{"compound": "Ga1 Se1", "space_group": "No. 140", "system": "+1.2% uniaxial strain along [110]", "method": "r2SCAN meta-GGA", "mean strain normal to the load axis [%]": -0.241}
{"compound": "GeBi3SbTe7", "space_group": "P3m1", "system": "+3% biaxial strain in the (0001) plane, other dimensions held", "method": "HSE06@PBE", "remark": "doubtful: the step to a band edge, which was taken from another method's bands, may not hold here", "calculated E_gap [eV]": 0.5}